compound & space group & system & functional & remark & result \\
\hline
K2IrO4 & #12 & (001)-oriented surface, thickness t = 5.8 Å & SevenNet-0 (machine-learned potential) & - & γ_surf 0.4 J/m2 \\
InGaAl3P5 & #44 & (100)-oriented surface, thickness t = 7.8 Å & LDA & - & calculated band gap E_g 1.2 eV \\
SrNiCu2 & #160 & neutral strontium monovacancy (VSr), supercell size: 32 atoms, reference: pure elements & PET-MAD-S 1.6 (machine-learned potential) & - & formation energy E_f 2.9 eV \\
Ru2B3 & P63/mmc & - & MS2 & - & DOS within ~0.4 eV of E_F 0.204 states/eV per atom \\
ReSTe & #119 & substitutional platinum impurity at the rhenium site (PtRe), 1 out of 8 & rev-vdW-DF2 & doubtful: it includes the strain energy of another functional's geometry & substitution energy 1.2 eV \\
A15 V3Pt & #223 & substitutional molybdenum impurity at the vanadium site (Mo(V)), 1 out of 24 & SG4 & - & DOS within ~0.4 eV of E_F 1.228 states/eV per atom \\
Al3PAs2 & Imm2 & (010) surface, 17.9 Å film & PBE0@PBE & - & calculated direct gap E_g,dir 2.854 eV \\
Rb2NbBr2I4 & #12 & - & PBEsol & - & V/N 37 Å³/atom \\
La2NiAgZn & #11 & substitutional lithium impurity at the silver site (LiAg), x_Li = 12.5% & HISS & - & DOS within ~0.4 eV of E_F 0.595 states/eV per atom \\
Bi2Sb4STe8 & #8 & 2D sheet, thickness of 2 layers & r2SCAN+rVV10 & - & energy of cleavage 0.3 J/m2 \\
Ba2SnTe3 & #164 & (11-20)-oriented surface, thickness t = 7.1 Å & r2SCAN & - & VBM depth below vacuum 3.7 eV \\
SrCaAg & #12 & (110)-oriented surface, thickness t = 8.1 Å & PBEsol & - & vacuum work function 2.6 eV \\
Ca2NiSn2 & #12 & substitutional aluminum impurity at the tin site (AlSn) (9-fold site), 1 out of 12 & optPBE-vdW & doubtful: it includes the strain energy of another functional's geometry & substitution energy 0.8 eV \\
In2Al & C2/c & (001) surface, 13.3 Å film & PBEsol+D3(BJ) & - & DOS within ~0.2 eV of E_F 0.470 states/eV per atom \\
Sc2AuAl3 & R-3m & neutral Al-on-Sc antisite, 24-atom cell & PBEsol & - & DOS within ~0.4 eV of E_F 0.647 states/eV per atom \\
Ta3Nb4C3N4 & #156 & substitutional sulfur impurity at the nitrogen site (SN) (site 3 of 4), x_S = 25% & PBEsol & - & DOS within ~0.4 eV of E_F 0.395 states/eV per atom \\
Ge15C & #1 & neutral interstitial fluorine atom (F(i)), 32 atoms/cell & r2SCAN & - & DOS within ~0.4 eV of E_F 0.137 states/eV per atom \\
ScTiAg4 & #123 & substitutional platinum impurity at the silver site (PtAg) (next to 5 Ag, 4 Sc and 1 Ti), 1 out of 16 & SevenNet-0 (machine-learned potential) & - & substitution energy -1.8 eV \\
UCo & #199 & - & MACE-MPA-0 (machine-learned potential) & - & enthalpy of formation -0.3 eV per atom \\
SrAg2GaGe & I4mm & neutral Ge interstitial, 25-atom cell, from the pure elements & PET-MAD-S 1.6 (machine-learned potential) & - & formation energy E_f 2.2 eV \\
Ba4Sr4Ca5 & #87 & - & r2SCAN+D3(BJ)-ATM & doubtful: it includes the strain energy of another functional's geometry & enthalpy of formation 0.0 eV per atom \\
AuZn & #198 & (001)-oriented surface, thickness t = 10.0 Å & vdW-DF3-opt1 & - & vacuum work function 4.9 eV \\
LiWF6 & #225 & substitutional sodium impurity at the lithium site (NaLi), 1 out of 4 & rev-vdW-DF2 & doubtful: the average over energy may be far from the value at the Fermi level itself, and can even change the other way & DOS within ~0.4 eV of E_F 1.017 states/eV per atom \\
Ga7P6As & #8 & - & DD-r2SCANH & - & calculated largest energy gap near the Fermi level 2.202 eV; calculated energy separation between the highest filled and lowest empty states 2.202 eV \\
Zr3TaSe7Te & Cm & neutral Te interstitial, 36-atom cell & HSE06+D3(BJ) & - & DOS within ~0.4 eV of E_F 0.203 states/eV per atom \\
FeCo3Ni3 & #107 & - & PBEsol & - & V/N 10 Å³/atom \\
ordered SnS0.5Se0.5 & #26 & 2D sheet, thickness of 4 layers & LDA & doubtful & CBM depth below vacuum 4.1 eV \\
ScHf2ZrN4 & #10 & neutral zirconium monovacancy (VZr), supercell size: 32 atoms, reference: pure elements & PET-OMat-S (machine-learned potential) & - & formation energy E_f 2.8 eV \\
Sc2LiGa2 & #127 & - & r2SCAN+rVV10 & - & DOS within ~0.4 eV of E_F 0.676 states/eV per atom \\
MnIrCoAl & F-43m & - & LDA & doubtful: it includes the strain energy of another functional's geometry & enthalpy of formation -0.4 eV per atom \\
YScTa2O8 & P2 & neutral H interstitial, 24-atom cell & r2SCAN & - & largest atomic shift in the host crystal 0.308 Å \\
MgCu2SnSe4 & #82 & - & HSE06 & - & calculated energy separation between the highest filled and lowest empty states 1.096 eV \\